Simulation summary

r²SCAN+rVV10 run on a shorted capacitor of wurtzite Al0.67Sc0.33N (0001) between Ru(0001) electrodes, 8 cation planes thick, ordered alloy with zigzag chains of the rarer cation, hcp Ru strained to fit the film, abrupt single-domain model, polarized from bottom to top, with one N moved from the film's outermost layer into the electrode at the bottom interface, one per 83 Å², neutral cell, planes counted from the interface that the polarization points away from (remark: not checked against measurements) finished: defect-induced band shift relative to the Fermi level in cation plane 1 = -0.10 eV, defect-induced band shift relative to the Fermi level in cation plane 2 = 0.01 eV, defect-induced band shift relative to the Fermi level in cation plane 3 = 0.05 eV, defect-induced band shift relative to the Fermi level in cation plane 4 = 0.04 eV, defect-induced band shift relative to the Fermi level in cation plane 5 = 0.02 eV, defect-induced band shift relative to the Fermi level in cation plane 6 = 0.01 eV
r²SCAN+rVV10 run on Pca2_1 Hf0.5Zr0.5O2(111) ferroelectric capacitor with Rh(111) electrodes under short-circuit boundary conditions, 6 cation planes thick, ordered alloy, fcc Rh strained to fit the film, abrupt single-domain model, polarization counted from cubic fluorite, polarized from bottom to top, with one O vacancy just above cation plane 1 from the bottom (by its place in the cubic fluorite), on a site that is threefold in the bulk, one per 45 Å², neutral cell, planes counted from the interface that the polarization points away from (remark: not checked against measurements; the vacancy moved to another sort of site, and these values are for that one) finished: defect-induced band shift relative to the Fermi level in cation plane 1 = -0.08 eV, defect-induced band shift relative to the Fermi level in cation plane 2 = -0.18 eV, defect-induced band shift relative to the Fermi level in cation plane 3 = -0.14 eV, defect-induced band shift relative to the Fermi level in cation plane 4 = -0.09 eV, defect-induced band shift relative to the Fermi level in cation plane 5 = -0.05 eV, defect-induced band shift relative to the Fermi level in cation plane 6 = -0.02 eV
r²SCAN+rVV10 run on a shorted capacitor of polar (Pca21) Hf0.5Zr0.5O2 (001) between W(110) electrodes, 8 cation planes thick, ordered alloy, bcc W strained to fit the film, abrupt single-domain model, polarization counted from cubic fluorite, polarized from bottom to top, with one added H atom between cation planes 5 and 6 from the bottom, one per 79 Å², neutral cell, planes counted from the interface that the polarization points away from (remark: not checked against measurements) finished: defect-induced band shift relative to the Fermi level in cation plane 1 = -0.07 eV, defect-induced band shift relative to the Fermi level in cation plane 2 = -0.18 eV, defect-induced band shift relative to the Fermi level in cation plane 3 = -0.27 eV, defect-induced band shift relative to the Fermi level in cation plane 4 = -0.36 eV, defect-induced band shift relative to the Fermi level in cation plane 5 = -0.45 eV, defect-induced band shift relative to the Fermi level in cation plane 6 = -0.37 eV
r²SCAN+rVV10 run on short-circuited TiN(111)/Hf0.5Zr0.5O2(001)/TiN(111) capacitor with a polar Pca2_1 film and Ti-terminated electrodes, 8 cation planes thick, ordered alloy, rock-salt TiN strained to fit the film, abrupt single-domain model, polarization counted from cubic fluorite, polarized from bottom to top, with one O vacancy between cation planes 5 and 6 from the bottom, on a site that is threefold in the bulk, one per 79 Å², neutral cell, planes counted from the interface that the polarization points away from (remark: not checked against measurements; the film became distorted at an interface) finished: defect-induced band shift relative to the Fermi level in cation plane 1 = 0.00 eV, defect-induced band shift relative to the Fermi level in cation plane 2 = 0.00 eV, defect-induced band shift relative to the Fermi level in cation plane 3 = 0.00 eV, defect-induced band shift relative to the Fermi level in cation plane 4 = 0.00 eV, defect-induced band shift relative to the Fermi level in cation plane 5 = -0.01 eV, defect-induced band shift relative to the Fermi level in cation plane 6 = 0.03 eV
r²SCAN+rVV10 run on wurtzite Al0.67Sc0.33N(0001) capacitor with short-circuited Pt(111) electrodes, 8 cation planes thick, ordered alloy with zigzag chains of the rarer cation, fcc Pt strained to fit the film, abrupt single-domain model, polarized from bottom to top, with one N vacancy in the layer of cation plane 4 from the bottom, one per 55 Å², neutral cell, planes counted from the interface that the polarization points away from (remark: not checked against measurements) finished: defect-induced band shift relative to the Fermi level in cation plane 1 = -0.22 eV, defect-induced band shift relative to the Fermi level in cation plane 2 = -0.40 eV, defect-induced band shift relative to the Fermi level in cation plane 3 = -0.52 eV, defect-induced band shift relative to the Fermi level in cation plane 4 = -0.86 eV, defect-induced band shift relative to the Fermi level in cation plane 5 = -0.58 eV, defect-induced band shift relative to the Fermi level in cation plane 6 = -0.43 eV